First-principles data

ordered PbS<sub>0.5</sub>Se<sub>0.5</sub>Te in No. 5
functional: HSE06
remark: doubtful: the k-points may have missed a band edge, or a crossing of bands
calculated band gap: 0.19 eV